Computed values

## 2H-CuInO2 (space group P63/mmc)
r²SCAN results
Cu 3d PDOS per atom integrated over occupied states: 9.6
centre of gravity of the occupied Cu 3d states with respect to the top of the valence band: -1.19 eV
In 5s PDOS per atom integrated over occupied states: 0.6
centre of gravity of the occupied In 5s states with respect to the top of the valence band: -6.63 eV
In 5p PDOS per atom integrated over occupied states: 0.8
centre of gravity of the occupied In 5p states with respect to the top of the valence band: -4.81 eV

## La₂Ni₄AuSn₃ (space group #115)
r²SCAN results
Au 5d PDOS per atom integrated over occupied states: 9.6
normalized first moment of the occupied Au 5d projected density of states about EF: -4.81 eV
Sn 5s PDOS per atom integrated over occupied states: 1.4
normalized first moment of the occupied Sn 5s projected density of states about EF: -7.76 eV
Sn 5p PDOS per atom integrated over occupied states: 3.0
normalized first moment of the occupied Sn 5p projected density of states about EF: -2.77 eV

## Rb₂Ni₃S₄ (space group #194)
r²SCAN results
Rb 4p PDOS per atom integrated over occupied states: 6.0
centre of gravity of the occupied Rb 4p states with respect to the top of the valence band: -11.55 eV
Ni 3d PDOS per atom integrated over occupied states: 8.7
centre of gravity of the occupied Ni 3d states with respect to the top of the valence band: -1.54 eV
S 3p PDOS per atom integrated over occupied states: 4.8
centre of gravity of the occupied S 3p states with respect to the top of the valence band: -3.70 eV

## Cs2RbPuCl6 (space group P21/c)
r2SCAN+U results
Cs 5p PDOS per atom integrated over occupied states: 6.0
centre of gravity of the occupied Cs 5p states with respect to the top of the valence band: -7.70 eV
Rb 4p PDOS per atom integrated over occupied states: 6.0
centre of gravity of the occupied Rb 4p states with respect to the top of the valence band: -10.12 eV
Pu 6d PDOS per atom integrated over occupied states: 1.8
Pu 5f PDOS per atom integrated over occupied states: 5.2

## Pd₄Zn₂InSn (space group #123)
r²SCAN results
In 5p PDOS per atom integrated over occupied states: 2.5
normalized first moment of the occupied In 5p projected density of states about EF: -3.62 eV
Sn 5s PDOS per atom integrated over occupied states: 1.4
normalized first moment of the occupied Sn 5s projected density of states about EF: -8.52 eV
Sn 5p PDOS per atom integrated over occupied states: 3.0
normalized first moment of the occupied Sn 5p projected density of states about EF: -4.04 eV

## TiRhIrGe (space group I-4m2)
r²SCAN results
Ti 3d PDOS per atom integrated over occupied states: 2.8
normalized first moment of the occupied Ti 3d projected density of states about EF: -3.14 eV
Rh 4d PDOS per atom integrated over occupied states: 8.3
normalized first moment of the occupied Rh 4d projected density of states about EF: -3.43 eV
Ir 5d PDOS per atom integrated over occupied states: 8.0
normalized first moment of the occupied Ir 5d projected density of states about EF: -3.71 eV

## CaMgCu₁₀ (space group #47)
r²SCAN results
Cu 3d PDOS per atom integrated over occupied states: 9.8
normalized first moment of the occupied Cu 3d projected density of states about EF: -3.13 eV

## Rb₄CuSi₂O₇ (space group #2)
r2SCAN+U results
O 2p PDOS per atom integrated over occupied states: 5.2
centre of gravity of the occupied O 2p states with respect to the top of the valence band: -2.64 eV

## MnScIrO₆ (space group #163)
r2SCAN+U results
O 2p PDOS per atom integrated over occupied states: 4.9
normalized first moment of the occupied O 2p projected density of states about EF: -3.68 eV

## Cu₃Ag₇ (space group #8)
r²SCAN results
Cu 3d PDOS per atom integrated over occupied states: 9.8
normalized first moment of the occupied Cu 3d projected density of states about EF: -2.65 eV
Ag 4d PDOS per atom integrated over occupied states: 9.9
normalized first moment of the occupied Ag 4d projected density of states about EF: -4.88 eV

## MnPF (space group P-1)
r²SCAN results
Mn 3d PDOS per atom integrated over occupied states: 5.3
centre of gravity of the occupied Mn 3d states with respect to the top of the valence band: -2.92 eV
P 3p PDOS per atom integrated over occupied states: 3.6
centre of gravity of the occupied P 3p states with respect to the top of the valence band: -3.68 eV
F 2p PDOS per atom integrated over occupied states: 5.7
centre of gravity of the occupied F 2p states with respect to the top of the valence band: -6.27 eV

## Sc₂Pt₂In₃Ge (space group #8)
r²SCAN results
Sc 3d PDOS per atom integrated over occupied states: 1.8
normalized first moment of the occupied Sc 3d projected density of states about EF: -2.14 eV
Pt 5d PDOS per atom integrated over occupied states: 9.0
normalized first moment of the occupied Pt 5d projected density of states about EF: -4.00 eV
In 5s PDOS per atom integrated over occupied states: 1.1
normalized first moment of the occupied In 5s projected density of states about EF: -6.50 eV